{"compound": "α-quartz silicon dioxide", "system": "S–C defect pair (S_{O}–C_{O}), defect charge +1, C1 point symmetry", "method": "HSE06 at r2SCAN's lattice", "C–S bond length at the defect [Å]": 1.758}
{"compound": "monoclinic hafnium dioxide", "system": "S–C defect pair (S_{O}–C_{O}), C1-symmetric defect at the 3-fold O site, q = +1", "method": "RPBE at r2SCAN's lattice", "C–S bond length at the defect [Å]": 1.731}